First-principles data

cubic scandium(III) oxide, point defect B_O by DFT-HSE06 (remark: an unsure finite-size correction; a charge may not be stable) => zero phonon line (hole capture at charge +4) 2.96 eV, relaxation energy (hole capture at charge +4) 1.11 eV, mean phonon energy (hole capture at charge +4) 59 meV, lower bound on the Huang Rhys factor (hole capture at charge +4) 18.8, classical barrier to nonradiative capture (hole capture at charge +4) 0.76 eV, emission peak if radiative (hole capture at charge +4) 1.84 eV